* SiH on GeS: r2SCAN+rVV10 interlayer adhesion energy 10.4 meV/Å^2, interlayer spacing 2.57 Å, interface dipole -0.0648 eV
* Au(111)–CaWO$_{4}$(112) interface: r2SCAN+rVV10 with HSE06 band edges n-type SBH 2.12 eV
* I-4 Ni3P(110) on Pm-3m TmMg(110): r2SCAN+rVV10 ideal work of separation 3.20 J/m^2, shortest nearest-neighbor distance across the interface 2.56 Å, interfacial contact potential 1.05 eV
* orthorhombic ordered Hf$_{0.4}$Zr$_{0.4}$Ti$_{0.2}$ (Cmcm): r²SCAN net magnetization 0.00 μB per atom
* CdTe(110) on top of cubic ZrO$_{2}$(110): r2SCAN+rVV10 with HSE06 band edges valence band offset (CdTe relative to ZrO$_{2}$) 2.59 eV, conduction band offset (CdTe relative to ZrO$_{2}$) -1.11 eV
* Mg(10$\bar{1}$1) deposited on Sm$_{2}$O$_{2}$Se(01$\bar{1}$1): r2SCAN+rVV10 shortest nearest-neighbor distance across the interface 2.02 Å, interface dipole 1.03 eV
* Ag(111) deposited on CuCl(110): r2SCAN+rVV10 shortest nearest-neighbor distance across the interface 2.59 Å, interface dipole -0.532 eV
* Fm-3m CaTe(100) on Fm-3m BaS(100): r2SCAN+rVV10 with HSE06 band edges valence band offset (CaTe relative to BaS) 1.61 eV, conduction band offset (CaTe relative to BaS) 0.566 eV
* Ag(110) contact to Sb$_{2}$Se$_{3}$(101), lattice match 4: r2SCAN+rVV10 with HSE06 band edges (remark: this method failed a lab check: a barrier's change between two metals on one substrate) n-type SBH 0.492 eV, p-type SBH 0.848 eV
* Nb$_{3}$Sn(111) deposited on Sb$_{2}$Te$_{3}$(0001): r2SCAN+rVV10 (remark: this method failed a lab check: work of separation) ideal work of separation 2.61 J/m^2
* SrZrN$_{2}$(10$\bar{1}$4) deposited on MgF$_{2}$(100): r2SCAN+rVV10 ideal work of separation 0.583 J/m^2, shortest nearest-neighbor distance across the interface 2.11 Å, interface dipole -1.45 eV
* RuAl(100) contact to Sb$_{2}$Se$_{3}$(100): r2SCAN+rVV10 with HSE06 band edges (remark: this method failed a lab check: a barrier's change between two metals on one substrate) n-type SBH 0.363 eV, p-type SBH 0.978 eV
* Sc$_{2}$C(0001) contact to PdSe(001): r2SCAN+rVV10 with HSE06 band edges (remark: this method failed a lab check: a barrier's change between two metals on one substrate) n-type SBH 0.141 eV, p-type SBH 0.767 eV
* tetragonal Tl$_{3}$In$_{5}$Se$_{8}$ (P422): HSE06 valence-band N$_{v}$*K* at the HSE06 level 1.5, minimum effective mass of holes over all directions at the HSE06 level 0.35 m₀, HSE06 hole effective mass along the heaviest direction 2.18 m₀, minimum same-k energy spacing between the topmost valence band and the next near the valence band maximum in HSE06 1.02 eV, assured hole complexity factor calculated with the HSE06 hybrid functional 1.5, assured HSE06 hole DOS effective mass 0.65 m₀
* BaMoO$_{4}$(001) deposited on AgLaOS(001): r2SCAN+rVV10 shortest nearest-neighbor distance across the interface 2.38 Å, interface dipole -0.348 eV
* Mo$_{x}$W$_{1-x}$Te$_{2}$ (x = 0.25)/PbI$_{2}$ van der Waals heterostructure: r2SCAN+rVV10 interlayer adhesion energy 11.6 meV/Å^2, interlayer spacing 3.87 Å, interface dipole 0.0229 eV
* Be(0001) deposited on Sb$_{2}$Te$_{2}$Se(0001): r2SCAN+rVV10 (remark: this method failed a lab check: work of separation) ideal work of separation 0.343 J/m^2
* Hg0.1875Cd0.8125S0.5Se0.5/ZnTe on ZnTe(110): HSE06 with spin–orbit coupling conduction band offset (ZnTe relative to Hg$_{0.1875}$Cd$_{0.8125}$S$_{0.5}$Se$_{0.5}$) 1.55 eV, valence band offset (Hg$_{0.1875}$Cd$_{0.8125}$S$_{0.5}$Se$_{0.5}$ relative to ZnTe) -0.811 eV, theoretical bandgap of Hg$_{0.1875}$Cd$_{0.8125}$S$_{0.5}$Se$_{0.5}$ 1.25 eV, theoretical bandgap of ZnTe 1.99 eV
* orthorhombic CoGe$_{2}$ (Cmce): r²SCAN incompressibility 145 GPa
* MgS/Zn$_{0.3125}$Cd$_{0.6875}$S$_{0.9375}$Se$_{0.0625}$ grown on GaAs(001): HSE06 with spin–orbit coupling conduction band offset (Zn$_{0.3125}$Cd$_{0.6875}$S$_{0.9375}$Se$_{0.0625}$ relative to MgS) -1.21 eV, valence band offset (MgS relative to Zn$_{0.3125}$Cd$_{0.6875}$S$_{0.9375}$Se$_{0.0625}$) -1.07 eV, theoretical bandgap of MgS 4.53 eV, theoretical bandgap of Zn$_{0.3125}$Cd$_{0.6875}$S$_{0.9375}$Se$_{0.0625}$ 2.26 eV
* Sb$_{2}$Te$_{2}$Se/Bi$_{2}$Te$_{2}$Se van der Waals heterostructure: r2SCAN+rVV10 interlayer adhesion energy 14.8 meV/Å^2, interlayer spacing 3.59 Å, interface dipole -0.00324 eV
* WGe$_{2}$ on SiGe(100): r2SCAN with HSE06 band edges n-type SBH 0.661 eV, p-type SBH 0.374 eV
* HfSe$_{3}$(001) deposited on YNbO$_{4}$(010): r2SCAN+rVV10 ideal work of separation 0.348 J/m^2, shortest nearest-neighbor distance across the interface 3.15 Å, interface dipole -0.281 eV
* hexagonal ordered Ta$_{0.25}$Nb$_{0.75}$Te$_{2}$ (P$\bar{6}$m2): r2SCAN+rVV10 volume 27.5 Å³/atom